compound & space group & system & method & remark & result \\
\hline
ScNbC2 & P6_3/mmc & - & PBEsol & - & density of states within about 0.4 eV of the Fermi level 0.258 states/eV per atom \\
InGaAl2Sb2As2 & P2 & 1 + 1 superlattice & OFR2 & - & density of states within about 0.4 eV of the Fermi level 0.360 states/eV per atom \\
Mn2Mo2Fe & P4/n & 2/2 superlattice & PBEsol & - & density of states within about 0.4 eV of the Fermi level 1.147 states/eV per atom; spin polarisation near the Fermi level 36.18 %; largest spin moment on one atom 1.909 μB \\
Sb3S2 & R-3m & - & SCAN+rVV10 & - & density of states within about 0.4 eV of the Fermi level 0.513 states/eV per atom \\
tin antimonide & Pmma & 3/3 superlattice & LDA & doubtful & density of states within about 0.4 eV of the Fermi level 0.449 states/eV per atom \\
damiaoite (PtIn2) & - & - & WC & - & density of states within about 0.4 eV of the Fermi level 0.378 states/eV per atom \\
ordered GaAs0.25P0.25Sb0.5 & C2/m & 1/1 superlattice & r2SCAN & - & density of states within about 0.4 eV of the Fermi level 0.400 states/eV per atom \\
ZrNb2Cd & P4_2/mmc & - & HSE06 & - & density of states within about 0.4 eV of the Fermi level 0.879 states/eV per atom \\
WCr2 & Fd-3m & - & LDA & - & density of states within about 0.4 eV of the Fermi level 1.334 states/eV per atom \\
Ba4Pt2AuZn & P-6m2 & - & LDA & - & density of states within about 0.4 eV of the Fermi level 0.762 states/eV per atom \\
MoWCoNi & P4/mmm & 2/2 superlattice & LDA & - & density of states within about 0.4 eV of the Fermi level 0.880 states/eV per atom; largest spin moment on one atom 0.000 μB \\
ordered Mn2FeAl0.5Ga0.5 & Pmmm & 1/1 superlattice & r²SCAN+SOC & - & density of states within about 0.4 eV of the Fermi level 0.641 states/eV per atom; largest spin moment on one atom 2.797 μB; largest orbital moment on one atom, in size 0.028 μB \\
Hg4SrBi2 & R-3m & - & PBEsol & - & density of states within about 0.4 eV of the Fermi level 0.342 states/eV per atom \\
ordered Cu2GeSe1.5S1.5 & Pmm2 & 2/2 superlattice & LDA & - & density of states within about 0.4 eV of the Fermi level 0.192 states/eV per atom \\
Ti6O & P-31m & - & PBEsol & - & density of states within about 0.4 eV of the Fermi level 0.896 states/eV per atom \\
VMoSe2Te2 & P3m1 & - & r²SCAN+rVV10 & - & density of states within about 0.4 eV of the Fermi level 0.283 states/eV per atom; spin polarisation near the Fermi level 20.51 %; largest spin moment on one atom 1.267 μB \\
WC-type TaC & P-6m2 & - & r2SCAN & - & density of states within about 0.4 eV of the Fermi level 0.722 states/eV per atom \\
Mn2Ir5Rh5 & Pmmm & 1/1 superlattice & r2SCAN & - & density of states within about 0.4 eV of the Fermi level 0.951 states/eV per atom; spin polarisation near the Fermi level 26.51 %; largest spin moment on one atom 3.463 μB \\
MnPd2Ge & Cmcm & - & PBEsol & - & density of states within about 0.4 eV of the Fermi level 0.455 states/eV per atom; spin polarisation near the Fermi level -20.37 %; largest spin moment on one atom 3.806 μB \\
VSiO2 & R-3m & - & PBEsol & - & density of states within about 0.4 eV of the Fermi level 0.532 states/eV per atom \\
Sr2Mg4CuAu & C2/m & 2/2 superlattice & PBEsol & - & density of states within about 0.4 eV of the Fermi level 0.555 states/eV per atom \\
ScHf2As & Cmcm & - & r2SCAN & - & density of states within about 0.4 eV of the Fermi level 0.733 states/eV per atom \\
FePtNiCu & I-4m2 & - & PBEsol & - & density of states within about 0.4 eV of the Fermi level 0.641 states/eV per atom; spin polarisation near the Fermi level -33.81 %; largest spin moment on one atom 2.941 μB \\
silver indium telluride & Pmn2_1 & - & r2SCAN & - & density of states within about 0.4 eV of the Fermi level 0.067 states/eV per atom \\